Calculated properties

crystal & space group & case & theory & result & lab value \\
\hline
BaPtGaO & No. 129 & - & r2SCAN & D_calc 9.01 g/cm3; energy relative to competing phases 21 meV per atom; cohesive energy 5.06 eV per atom; density of states at the Fermi energy 0.19 per eV per atom & - \\
MnFe6Ge6 & No. 191 & - & r2SCAN & D_calc 7.76 g/cm3; energy relative to competing phases 37 meV per atom; cohesive energy 4.23 eV per atom; density of states at the Fermi energy 0.40 per eV per atom & - \\
GaSi4H3Se & No. 11 & - & r2SCAN & D_calc 2.04 g/cm3; energy relative to competing phases 48 meV per atom; cohesive energy 3.56 eV per atom & - \\
BaMoS4 & I41/a & - & vdW-DF3-opt2 & D_calc 3.62 g/cm3; energy relative to competing phases 207 meV per atom & - \\
CaC2 & R-3m & - & r²SCAN+rVV10 & D_calc 2.57 g/cm3; energy relative to competing phases 403 meV per atom; cohesive energy 5.72 eV per atom; density of states at the Fermi energy 0.22 per eV per atom & CaC2 (I4/mmm): density 2.11 g/cm³ \\
KDyTe2 & No. 166 & - & r²SCAN+rVV10 & D_calc 5.46 g/cm3; energy relative to competing phases -158 meV per atom & - \\
TaWSe4 & No. 164 & - & r²SCAN+D4 & D_calc 8.74 g/cm3; energy relative to competing phases 38 meV per atom; density of states at the Fermi energy 0.28 per eV per atom & W0.50Ta0.50Se2 (alloy, CdCl2 type, R-3m): density 8.999 g/cm³ (powder, X-ray density) \\
ordered MgSn0.5Ge2.5Se6 & No. 149 & - & r2SCAN & D_calc 4.80 g/cm3; energy relative to competing phases 36 meV per atom; cohesive energy 3.34 eV per atom & - \\
MgCl2 & No. 115 & - & r²SCAN+rVV10 & D_calc 2.04 g/cm3; cohesive energy 3.57 eV per atom & MgCl2 (R-3m): cohesive energy 1032.4 kJ/mol (298.15 K, atomisation enthalpy at 298 K); MgCl2 (hexagonal, R-3m): density 2.33 g/cm³ \\
V2Ge2N & No. 194 & - & r2SCAN & D_calc 6.64 g/cm3; energy relative to competing phases 132 meV per atom; cohesive energy 4.93 eV per atom; density of states at the Fermi energy 0.52 per eV per atom & - \\
LaPd3Si & Imma & - & r2SCAN & D_calc 8.23 g/cm3; energy relative to competing phases 83 meV per atom; cohesive energy 5.01 eV per atom; density of states at the Fermi energy 0.50 per eV per atom & - \\
ReSi3P3 & No. 6 & - & r2SCAN & D_calc 4.53 g/cm3; cohesive energy 4.66 eV per atom & - \\
Ac4Be3O9 & No. 4 & - & r2SCAN & D_calc 7.93 g/cm3; cohesive energy 6.53 eV per atom & - \\
ordered W0.5Mo0.5Te2 & No. 6 & - & vdW-DF-cx & D_calc 8.77 g/cm3; energy relative to competing phases 16 meV per atom & - \\
CaNiAs & No. 62 & - & r2SCAN & D_calc 5.47 g/cm3; energy relative to competing phases 63 meV per atom; cohesive energy 4.05 eV per atom; density of states at the Fermi energy 0.57 per eV per atom & - \\
ordered Hf0.5Zr0.5O2 & No. 4 & - & r2SCAN & D_calc 8.20 g/cm3; cohesive energy 7.66 eV per atom & - \\
Tb2MoSi2 & C2/m & - & r2SCAN & D_calc 7.57 g/cm3; energy relative to competing phases 52 meV per atom; density of states at the Fermi energy 0.37 per eV per atom & - \\
Ca7BeV4O12 & No. 156 & - & HSE06 & D_calc 3.90 g/cm3; energy relative to competing phases 110 meV per atom & - \\
Ba3SiO5 & No. 140 & - & r2SCAN & D_calc 5.75 g/cm3; energy relative to competing phases -5 meV per atom; cohesive energy 5.93 eV per atom & - \\
NaLi2Ti2Ga3 & P4/nmm & no spin & r²SCAN+rVV10 & D_calc 3.71 g/cm3; cohesive energy 3.26 eV per atom; density of states at the Fermi energy 0.437 per eV per atom & - \\
Cu2HfTe4 & No. 166 & - & r²SCAN+rVV10 & D_calc 7.17 g/cm3; energy relative to competing phases 63 meV per atom; cohesive energy 3.96 eV per atom; density of states at the Fermi energy 0.35 per eV per atom & - \\
Rb2CeO3 & No. 12 & - & r2SCAN & D_calc 5.18 g/cm3; energy relative to competing phases -80 meV per atom; cohesive energy 4.90 eV per atom & Rb2CeO3 (high-temperature, α-NaFeO2 type, R-3m): density 4.94 g/cm³ (powder) \\
Co5Ga2C & No. 65 & - & r2SCAN & D_calc 8.50 g/cm3; energy relative to competing phases 157 meV per atom; cohesive energy 4.55 eV per atom; density of states at the Fermi energy 0.44 per eV per atom & - \\
cubic perovskite RbNbO3 & - & - & PBEsol & D_calc 5.76 g/cm3; energy relative to competing phases 37 meV per atom & - \\